## Ga5N2As2Sb (space group R3m), -1% biaxial strain in the (0001) plane
SevenNet-0 (machine-learned potential) results
frequency of the lowest Γ-point optical mode (negative values denote imaginary frequencies): 27.09 cm-1